DFT results

HISS run on diamond cubic Si (Fd-3m), Sb on Si's site next to interstitial F, net spin 0 μB at charge +2 and 1 μB at charge +1 (remark: one charge is never the lowest (negative U); the pair isn't bound at some charges; such values missed their lab check) finished: relaxation energy (charge +2, from the geometry of charge +1) = 0.30 eV, Huang Rhys factor (charge +2, from the geometry of charge +1) = 9.9, effective phonon energy (charge +2, along the +2/+1 configuration coordinate) = 31 meV, effective phonon energy (charge +1, along the +2/+1 configuration coordinate) = 16 meV, emission width at 0 K (hole capture at charge +1) = 0.24 eV
HSE06 run on low quartz (SiO2), B interstitial, total magnetic moment 1 μB for q = 0 and 0 μB for q = -1, metastable configuration at q = -1 (remark: one charge is never the lowest (negative U); a lower electronic state was found; such values missed their lab check) finished: relaxation energy (charge 0, from the geometry of charge -1) = 2.43 eV, relaxation energy (charge -1, from the geometry of charge 0) = 2.28 eV
DD-r2SCAN run on zinc-blende GaAs (F-43m), Si on As's site next to a vacancy of As, net spin 0 μB at charge 0 and 1 μB at charge -1 (remark: one charge is never the lowest (negative U); such values missed their lab check) finished: relaxation energy (charge 0, from the geometry of charge -1) = 0.39 eV, Huang Rhys factor (charge 0, from the geometry of charge -1) = 32, effective phonon energy (charge 0, along the 0/-1 configuration coordinate) = 12 meV, relaxation energy (charge -1, from the geometry of charge 0) = 0.49 eV, Huang Rhys factor (charge -1, from the geometry of charge 0) = 38, effective phonon energy (charge -1, along the 0/-1 configuration coordinate) = 13 meV
HSE06 run on 4H-SiC, complex formed by Mg substituting for Si and Mg substituting for Si, on two quasi-cubic Si lattice sites, total spin moment 2 μB in the -2 charge state and 1 μB in the -3 charge state (remark: the spin is unsure; the pair isn't bound at some charges; such values missed their lab check) finished: relaxation energy (charge -2, from the geometry of charge -3) = 0.24 eV, Huang Rhys factor (charge -2, from the geometry of charge -3) = 3.4, effective phonon energy (charge -2, along the -2/-3 configuration coordinate) = 57 meV, relaxation energy (charge -3, from the geometry of charge -2) = 0.37 eV, Huang Rhys factor (charge -3, from the geometry of charge -2) = 4.9, effective phonon energy (charge -3, along the -2/-3 configuration coordinate) = 67 meV